Computed values

## K2In [P6/mmm]
rMS-RPBEl results
density of states within about 0.2 eV of the Fermi level: 0.681 states/eV per atom
mean Fermi velocity: 3.762 10⁵ m/s

## monoclinic molybdenum phosphide MoP2 [C2/m], +1.2% [001] uniaxial strain
HSE06 hybrid DFT results
density of states within about 0.2 eV of the Fermi level: 0.122 states/eV per atom
energy relative to the unstrained cell: 1.865 meV/atom
uniaxial stress, positive in tension: 3.870 GPa

## ε-Ti2N, -3% [001] uniaxial strain
DFT (PBEsol) results
density of states within about 0.2 eV of the Fermi level: 0.470 states/eV per atom
energy relative to the unstrained cell: 14.98 meV/atom
uniaxial stress, positive in tension: -13.56 GPa

## trigonal gold indium antimonide Au2In2Sb [P3m1]
HSE06 hybrid DFT results
density of states within about 0.2 eV of the Fermi level: 0.326 states/eV per atom

## hexagonal titanium carbide TiC [P-6m2], using the WC cell parameters
r2SCAN meta-GGA results
density of states within about 0.2 eV of the Fermi level: 0.181 states/eV per atom
mean Fermi velocity: 2.859 10⁵ m/s

## tetragonal zirconium manganese germanide ZrMnGe [I4/mmm], +2.25% [001] uniaxial strain
DFT-LDA results
density of states within about 0.2 eV of the Fermi level: 0.825 states/eV per atom
spin polarisation near the Fermi level: 35.77 %
largest spin moment on one atom: 1.550 μB
energy relative to the unstrained cell: 3.395 meV/atom
uniaxial stress, positive in tension: 2.087 GPa

## hexagonal zinc selenide ZnSe [P63/mmc]
DFT (PBEsol) results
density of states within about 0.2 eV of the Fermi level: 0.162 states/eV per atom
mean Fermi velocity: 3.549 10⁵ m/s
energy relative to the P63mc (form 1) structure: 271.5 meV/atom

## HfTi3CrC5 [R3m]
HSE12s results
density of states within about 0.2 eV of the Fermi level: 0.087 states/eV per atom